DFT results

With r2SCAN, we obtain for an In atom (bonded to 6 O at 2.15 to 2.24 Å) in InGaZnO4 with an amorphous structure (defect-free, quenched sample 1) (remark: such values missed their lab check, which had only other elements; a learned potential made the glass) a ¹¹⁵In NQCC (C_Q) of -133 MHz and an electric field gradient asymmetry parameter of 0.45.